At the HSE06 level, the (Zr_Hf + Mg_Hf) complex in m-hafnium oxide (charge -1, spin 1/2, about C1 symmetry, nucleus: Mg with 6 O at 2.02 to 2.24 Å, part of the defect, 2.17 Å from the atom with the most spin) (remark: this charge is never the stable one) shows a ²⁵Mg nuclear quadrupole coupling constant of 4.69 MHz, an asymmetry parameter η of 0.15, a net unpaired spin inside the atomic Voronoi polyhedron of -0.004 electrons, a site-projected net spin of s character (PAW sphere) of -0.001 electrons and a p contribution to the site's PAW-sphere spin magnetisation of -0.001 electrons.
According to DD-PBE0 on HSE06 geometries, Ti on Mg's site next to a vacancy of O in MgO (Fm-3m) (charge -1, spin 3/2, about C4v symmetry, nucleus: Mg with 5 O at 2.11 to 2.15 Å, 2.81 Å from the atom with the most spin, mean of 4 alike) has a ²⁵Mg nuclear quadrupole coupling constant of -3.73 MHz and a net unpaired spin inside the atomic Voronoi polyhedron of 0.102 electrons.
According to PBEsol on HSE06 geometries, the (Mg_Al + Be_Al) complex in wurtzite aluminum nitride (charge 0, spin 1, about C1 symmetry, nucleus: Mg with 4 N at 1.99 to 2.21 Å, part of the defect, 3.8 Å from the atom with the most spin) has a ²⁵Mg nuclear quadrupole coupling constant of 14.7 MHz and a net unpaired spin inside the atomic Voronoi polyhedron of 0.027 electrons.
According to HSE06, the (Mg_Al + Hf_Al) complex in alpha-alumina (#167) (charge -1, spin 1/2, about C3 symmetry, nucleus: Mg with 6 O at 1.96 to 2.13 Å, part of the defect, 2.78 Å from the atom with the most spin) has a ²⁵Mg nuclear quadrupole coupling constant of 4.14 MHz, an asymmetry parameter η of 0.00, a net unpaired spin inside the atomic Voronoi polyhedron of 0.014 electrons, a p contribution to the site's PAW-sphere spin magnetisation of 0.001 electrons and a d-orbital spin population in the atom's PAW sphere of 0.002 electrons.